Simulation summary

Crystal	Case	Functional	Remark	Bottom W net Bader charge per unit interface area [e/nm²]	Areal net Bader charge of the upper Al3Sc [e/nm²]
the bcc W(110) / L12 Al3Sc(111) junction	listed from the bottom up, matched at 12:3 surface cells, strained by up to 2.6%, close-packed rows parallel	DFT-r2SCAN	an idealized interface	-7.3	7.3